First-principles data

LiScVS4 (P2/m)
functional: SevenNet-l3i5 (machine-learned potential)
bulk modulus: 35 GPa

trigonal In4Te2SeS (No. 156)
functional: SevenNet-l3i5+D3(BJ) (machine-learned potential)
bulk modulus: 25 GPa

rhombohedral cobalt vanadium silicide CoVSi4 (No. 166)
functional: PET-OMat-S (machine-learned potential)
bulk modulus: 142 GPa

rhombohedral BaSnPCl (No. 160)
functional: PET-OMat-S (machine-learned potential)
bulk modulus: 12 GPa

rhombohedral Zr3Si3N8 (No. 146)
functional: DFT (PBEsol)
bulk modulus: 159 GPa

rock-salt InN
functional: DFT (PBEsol)
bulk modulus: 182 GPa
experimental value: bulk modulus 163 GPa (rock-salt, high-pressure phase, zero-pressure value, energy-dispersive XRD)

cubic ordered AlSb0.75As0.25 (No. 215)
functional: PET-MAD-S 1.6 (machine-learned potential)
bulk modulus: 54 GPa

trigonal Ga5AlN5Sb (No. 156)
functional: PET-OMat-S (machine-learned potential)
remark: doubtful: the cell is unstable against strain in DFT
bulk modulus: 99 GPa

orthorhombic niobium cobalt palladium germanide Nb3CoPd2Ge3 (No. 38)
functional: SevenNet-0 (machine-learned potential)
bulk modulus: 154 GPa

bct Sn (No. 139)
functional: DFT (PBEsol)
bulk modulus: 56 GPa
experimental value: bulk modulus 56.65 GPa (body-centered tetragonal, high-pressure phase, extrapolated to zero pressure, diamond anvil XRD)

orthorhombic ordered Ta0.5Nb0.5N (No. 44)
functional: SevenNet-0+D3(BJ) (machine-learned potential)
bulk modulus: 340 GPa

Fe2PdPt3Ni2 (Pmmm)
functional: EAM (force field)
bulk modulus: 204 GPa

trigonal tantalum molybdenum nitride TaMo3N4 (No. 164)
functional: MACE-MPA-0 (machine-learned potential)
bulk modulus: 421 GPa

hexagonal Cu-Sn-Bi compound Cu2SnBi (No. 187)
functional: MACE-MPA-0 (machine-learned potential)
bulk modulus: 65 GPa

monoclinic hafnium vanadium oxide HfVO4 (No. 7)
functional: SevenNet-0 (machine-learned potential)
bulk modulus: 189 GPa

HfZr3Nb2N6 (P3m1)
functional: PET-OMat-S (machine-learned potential)
bulk modulus: 252 GPa